Simulation summary

## Ta₂ZrHfGe₂ in I4mm
DFT-PBEsol results
stiffness matrix element C33: 329.1 GPa
stiffness matrix element C44: 80.43 GPa
ν (Hill average): 0.317

## lithium thioindate (LiInS₂) in P3̄m1
DFT-PBEsol results
stiffness matrix element C33: 89.73 GPa
stiffness matrix element C44: 16.18 GPa
ν (Hill average): 0.282
aggregate compressional wave velocity VP: 4.616 km s⁻¹
S-wave velocity of the polycrystalline material: 2.543 km s⁻¹
Debye temperature from elastic wave velocities: 319.4 K

## WCdN₂ in P6₃mc
DFT-PBEsol results
stiffness matrix element C33: 373.5 GPa
stiffness matrix element C44: 42.74 GPa
ν (Hill average): 0.301
aggregate compressional wave velocity VP: 5.342 km s⁻¹
S-wave velocity of the polycrystalline material: 2.849 km s⁻¹
Debye temperature from elastic wave velocities: 415.6 K

## InKO₂ in P6₃/mmc
DFT-HSE06 results
stiffness matrix element C33: 173.4 GPa
stiffness matrix element C44: 36.71 GPa
ν (Hill average): 0.278
aggregate compressional wave velocity VP: 5.611 km s⁻¹
S-wave velocity of the polycrystalline material: 3.110 km s⁻¹
Debye temperature from elastic wave velocities: 423.3 K

## AuBa₂P in R3m
DFT-PBEsol results
stiffness matrix element C33: 46.12 GPa
stiffness matrix element C44: 16.91 GPa
ν (Hill average): 0.296
aggregate compressional wave velocity VP: 2.811 km s⁻¹
S-wave velocity of the polycrystalline material: 1.513 km s⁻¹
Debye temperature from elastic wave velocities: 154.1 K

## In₃PSb₂ in P3m1
DFT-HSE06 results
stiffness matrix element C33: 98.16 GPa
stiffness matrix element C44: 22.94 GPa
ν (Hill average): 0.279
empirically estimated Vickers hardness: 3.901 GPa
aggregate compressional wave velocity VP: 3.956 km s⁻¹
S-wave velocity of the polycrystalline material: 2.191 km s⁻¹

## Cu₄PdSr in P6̄m2
DFT-HSE06 results
stiffness matrix element C33: 155.2 GPa
stiffness matrix element C44: 36.08 GPa
ν (Hill average): 0.319
aggregate compressional wave velocity VP: 4.143 km s⁻¹
S-wave velocity of the polycrystalline material: 2.135 km s⁻¹
Debye temperature from elastic wave velocities: 277.7 K

## Hf3WAl2 in P-3m1
DFT-PBEsol results
stiffness matrix element C33: 278.2 GPa
stiffness matrix element C44: 59.96 GPa
ν (Hill average): 0.302
aggregate compressional wave velocity VP: 4.467 km s⁻¹
S-wave velocity of the polycrystalline material: 2.378 km s⁻¹
Debye temperature from elastic wave velocities: 301.1 K